r²SCAN run on rutile MgF2, erbium on the magnesium site (remark: this charge state isn't settled) finished: distance from the Er atom to its nearest neighbour, F (charge 0) = 2.14 Å, displacement of the Er atom from the lattice site (charge 0) = 0.01 Å